| Formula | Symmetry | System | Method | Remark | Result |
|---|---|---|---|---|---|
| ordered KLi4Ta0.5Nb0.5O5 | P1 | - | PW91 | doubtful: it includes the strain energy of another functional's geometry | heat of formation -2.3 eV per atom |
| zinc-blende gallium mononitride | - | selenium at the nitrogen position, on 1 of 16 sublattice sites | DFT-PBE | doubtful | substitution energy E_sub 2.6 eV |
| Cs2SnClI5 | I4mm | - | DFT-PBEsol | - | a-axis lattice constant 8.131 Å; length of lattice vector c 11.36 Å; crystallographic density Dx 4.665 g/cm^3; average distance from each atom to its closest neighbor 3.034 Å; Cs–neighbour distance averaged over the 12 closest atoms 4.051 Å |
| La2Co3 | Cmce | (110) surface, 6.4 Å film | DFT-PBEsol | - | average distance from each atom to its closest neighbor 2.381 Å; slab thickness d between the centres of the outermost atoms 5.967 Å; minimum interatomic distance 2.242 Å |
| GeSi2N4 | Pm | neutral missing silicon atom (site 2 of 4), 42-atom simulation cell | DFT-PBEsol | doubtful: the moment doesn't fit the electron count, so bands are partly filled on this k-mesh | total magnetic moment per cell 3.889 Bohr magnetons; largest atomic spin magnetic moment 0.675 Bohr magnetons |
| Ge10SiCP12 | - | atomically thin sheet | DFT-PBE | - | electron affinity χ 4.2 eV |
| defect stannite ZnIn2Se4 | I-42m | - | DFT-PBEsol | - | electron band mass 0.10 m0 |
| Li2TaNbO6 | Amm2 | - | DFT-PBE | doubtful | electron band mass 2.72 m0 |